crystal & method & longest Zr-N bond length within the adsorbate [Å] & longest C-N bond length within the adsorbate [Å] \\
\hline
Zr(CH3NCH2)(N(CH3)2) adsorbed on Si-terminated ZrSi2(021) (axes c < a < b) & rev-vdW-DF2 & 2.24 & 1.47 \\